crystal & space group & system & theory & remark & result & experimental value \\
\hline
(10-10) NbMn surface & R-3m & slab thickness = 6.0 Å & DFT (LDA) & doubtful & work function 3.84 eV & - \\
TiSi & Cmmm & - & DFT-PBEsol & - & density of states within about 0.4 eV of the Fermi level 0.592 states/eV per atom & - \\
(10-10) LaPtIn surface & P-62m & slab thickness = 13.2 Å & DFT-r2SCAN & - & work function 2.87 eV & - \\
(10-10) Na2LiF3 surface & P-3m1 & slab thickness = 5.5 Å & HSE06@PBE & - & calculated band gap 7.81 eV & - \\
Fe4Te7S & R3 & - & DFT (LDA) & - & calculated band gap 0.00 eV & - \\
ordered AlSb0.5As0.5 & P-4m2 & - & r2SCAN+D3(BJ) & - & calculated band gap 1.06 eV & - \\
ordered Na0.5Li0.5CrF4 & Immm & - & PBE+U & doubtful: it includes the strain energy of another functional's geometry & energy of mixing from LiCrF4 and NaCrF4 in the P2/m structure 8.023 meV/atom & - \\
Hf3TiO8 & I-42m & neutral O vacancy (4-fold site), 24-atom cell, from the pure elements & DFT-PBE & doubtful: it includes the strain energy of another functional's geometry & formation energy 5.55 eV & - \\
Nb4Sn4S11ClSe4 & P3m1 & - & DFT (LDA) & doubtful & density of states within about 0.4 eV of the Fermi level 0.369 states/eV per atom & - \\
quartz (SiO2) & P3_221 & (10-10) face, slab thickness = 11.4 Å & HSE06@PBE & - & calculated band gap 4.50 eV & bulk SiO2 (quartz, P3121): band gap = 9.0 eV (approximate) \\
ordered In0.8Ga0.2As0.6Sb0.4 & Cm & - & DFT-PBE & - & mean distance from In to its 4 nearest neighbours 2.745 Å; mean distance from Ga to its 4 nearest neighbours 2.638 Å & - \\
Ir2Pd & I4/mmm & (100) surface, 5.5 Å film & DFT-PBE & - & work function 4.92 eV & - \\